Computed values

1. CeNiGe2 in Cmcm, (131) surface, ending in Ni over Ge: r²SCAN surface energy 1.11 J m-2
2. BiIn₂GaS₆ (0 0 1) surface in P2₁/m, no. 11, top layer S, then S and Bi: r2SCAN+rVV10 surface energy 0.53 J m-2